Cu2O2Sr in I41/amd by DFT (r2SCAN) -> m_e* 0.46 m_e